Computed values

LDA run on BiTaO4 (space group P-1), Ge substituting for Bi (site 2 of 2), 1 in 4 finished: total spin moment per cell = 1 μB, largest local magnetic moment (spin contribution) = 0.453 μB
r2SCAN run on trigonal TaWN (space group P31m), (10-10)-oriented surface, 13.5 Å slab finished: mean distance to the closest neighbouring atom = 2.072 Å, film thickness (nucleus to nucleus) = 11.98 Å, minimum atomic pair distance r_min = 1.979 Å
MACE-MPA-0 (machine-learned potential) run on orthorhombic Ga2Al2As3Sb (space group Cmm2), point defect V_As^{0} (site 2 of 2), 32-atom cell, chemical potentials of the pure elements finished: formation enthalpy = 2.8 eV
PBEsol run on PdAl (space group P213), Mo substituting for Al, 1 in 16 finished: lattice parameter a = 4.864 Å, average distance from the dopant site to its 7 nearest neighbors = 2.651 Å, relative change in mean atomic volume = 0.842 %
PBEsol run on monoclinic Co5NiAg2 (space group Cm), point defect In_Ag (next to 2 Ag and 11 Co), 1 of 6 replaced finished: lattice parameter a = 9.103 Å, b-axis length = 2.595 Å, length of lattice vector c = 8.773 Å, average distance from the dopant site to its 13 nearest neighbors = 2.696 Å, relative change in mean atomic volume = 0.721 %
PET-OMat-S (machine-learned potential) run on tetragonal Co2Pt2Ni4SiGe3 (space group I4mm) finished: G_Hill = 51.41 GPa, Young's modulus (Voigt–Reuss–Hill average) = 140.9 GPa, highest Γ-point phonon frequency of the simulation cell = 379.0 cm^-1, enthalpy of mixing ΔH_mix from the P4mm end members CoPtNi2Ge2 and CoPtNi2Si2 = 3.557 meV atom⁻¹, VRH Poisson's ratio = 0.370, polycrystalline longitudinal sound velocity = 4.847 km/s
MS-PBEl run on Ti8C3P2N3 (space group P-3m1), S substituting for P, 16.7% S finished: density of states within about 0.4 eV of the Fermi energy = 0.297 states/eV per atom
PBEsol run on cubic Sc2RhZn (space group Fm-3m) finished: density of states within about 0.2 eV of the Fermi energy = 0.605 states/eV per atom, Fermi velocity averaged over the Fermi surface = 5.391 10⁵ m/s, G_Hill = 39.73 GPa, Young's modulus (Voigt–Reuss–Hill average) = 106.9 GPa, C11 = 157.1 GPa, C12 = 94.48 GPa
PBEsol run on trigonal CaY2Te3 (space group P-3m1) finished: formation enthalpy = -1.5 eV/atom
r2SCAN+rVV10 run on BaNi2Ge (space group R-3m), (11-20) surface, 4.1 Å film finished: E_surf = 1.2 J/m^2
PBEsol run on Al (space group R-3m), (0001) surface, 14.0 Å film finished: E_surf = 0.9 J/m^2; vs observed: Al (Fm-3m): mean surface energy = 0.98 J/m² (crystal-vapor)
BLYP run on orthorhombic Au3Al2 (space group Pnma), (100)-oriented surface, 11.9 Å slab (remark: doubtful: it includes the strain energy of another functional's geometry) finished: E_surf = 0.8 J/m^2
PBEsol+DMFT run on monoclinic TiSbTe (space group C2/m), point defect Sb_Ti^{0}, 30-atom supercell finished: highest long-lived on-site d-electron moment in the paramagnetic (PM) phase = 0.124 μB, highest instantaneous on-site magnetic moment of the d electrons = 1.639 μB
TM run on orthorhombic BaAuSn (space group Imm2), point defect O_i^{0}, 24-atom supercell finished: density of states within about 0.4 eV of the Fermi energy = 0.314 states/eV per atom
WC run on monoclinic SrMg5Te5Se (space group Cm) (remark: doubtful: it includes the strain energy of another functional's geometry) finished: formation enthalpy = -1.1 eV/atom
PET-OMat-S (machine-learned potential) run on trigonal CaAg2Se2 (space group P-3m1) finished: volume = 24 Å^3/atom
HSEsol run on MgHgZnTe3 (space group Cm), (010) surface, 4.5 Å film finished: computed Eg = 2.8 eV
HSE06 run on majindeite (Mg2Mo3O8), point defect Fe_Mg (4-fold site), 1 of 4 replaced finished: total spin moment per cell = 4 μB
r2SCAN run on monoclinic LiScAs2O7 (space group C2), point defect F_O (site 1 of 4), 1 of 21 replaced finished: lattice parameter a = 6.901 Å, b-axis length = 8.562 Å, length of lattice vector c = 4.904 Å, average distance from the dopant site to its 2 nearest neighbors = 1.959 Å, relative change in mean atomic volume = 2.139 %
r2SCAN run on tetragonal IrCoPt (space group I4mm), point defect Mn_Ir, 1 of 18 replaced finished: density of states within about 0.4 eV of the Fermi energy = 0.977 states/eV per atom, spin polarization P close to the Fermi level = 1.45 %, largest local magnetic moment (spin contribution) = 3.795 μB
r2SCAN+SOC run on tetragonal Ta4WC5 (space group I4/mmm), (110)-oriented surface, 8.8 Å slab finished: computed Eg = 0.0 eV
AM05 run on monoclinic MgCdHf2Pt3 (space group Pm) finished: density of states within about 0.4 eV of the Fermi energy = 0.450 states/eV per atom
HSE06 run on rhombohedral Mn3Cu3Se8 (space group R-3m) finished: largest local magnetic moment (spin contribution) = 3.696 μB
r2SCAN+D3(BJ) run on hexagonal GaTe (space group P6_3/mmc), point defect Ag_Ga, 1 of 16 replaced finished: lattice parameter a = 4.108 Å, length of lattice vector c = 16.63 Å, average distance from the dopant site to its 4 nearest neighbors = 2.635 Å, relative change in mean atomic volume = -0.301 %
PBEsol run on monoclinic Ta2O5 (space group C2/m) finished: computed Eg = 3.1 eV; vs observed: Ta2O5 (phase not stated): band gap = 4.0 eV (approximate)
r2SCAN-L run on monoclinic Sn3Si13 (space group Pm), point defect Pb_Sn (site 2 of 3), 1 of 6 replaced (remark: doubtful: it includes the strain energy of another functional's geometry) finished: substitutional energy = 0.8 eV
PBEsol run on cubic Laves phase CaPd2 finished: density of states within about 0.4 eV of the Fermi energy = 0.505 states/eV per atom
HSE06 run on SrPdF6 (space group R-3), neutral Sr vacancy, 32-atom cell, from the pure elements (remark: doubtful: it includes the strain energy of another functional's geometry) finished: formation enthalpy = 15.1 eV
PBEsol run on rhombohedral AuIn2Sn2Sb (space group R-3m), (10-10)-oriented surface, 9.2 Å slab finished: E_surf = 0.4 J/m^2
r2SCAN+rVV10 run on Y2C3N6 (space group C2/m), Ge substituting for N (site 3 of 3), 1 in 18 finished: substitutional energy = 6.0 eV
HSE06 run on monoclinic HfTi2CrC4 (space group C2/m) finished: computed Eg = 0.0 eV
PBEsol run on tetragonal Hf2Ni9Al (space group P4/mmm), point defect Fe_Ni (site 3 of 4), 1 of 36 replaced finished: density of states within about 0.4 eV of the Fermi energy = 0.672 states/eV per atom, spin polarization P close to the Fermi level = -18.61 %, total spin moment per cell = 3.494 μB, largest local magnetic moment (spin contribution) = 1.857 μB